r²SCAN+rVV10 run on low-cristobalite SiO2(101) carrying 4.9 single silanol (≡Si–OH) sites per nm², etch step (*O)3SiBr + H2O(g) → (*O)3Si(OH) + HBr(g) (H2O replacing Br), A_cell = 1.63 nm² finished: change in zero-point energy from the adsorbed reactant to the transition state = 0.03 eV, ΔZPE (separated reactants → TS) = 0.12 eV, zero-point contribution to the adsorption energy of the reactant = 0.09 eV, zero-point energy correction to the reaction energy from separated reactants to separated products = -0.04 eV
r²SCAN+rVV10 run on otherwise clean Si(001)-2x1 strained in plane by +3.0%, reaction SiH2Cl* → SiH2* + Cl* (decomposition of an adsorbed fragment; the group's Cl moves to a surface Si atom that is three or more bonds from its site, and its Si atom bonds to a surface Si atom that is two bonds from its site) at the two atoms of one dimer (Si-SiH2Cl and Si-Cl), in-plane supercell area 2.51 nm² (remark: a bare dimer is flat rather than buckled in some state; on this stretched face a flat dimer may be lower) finished: zero-point correction to the activation barrier (from an intermediate) = -0.03 eV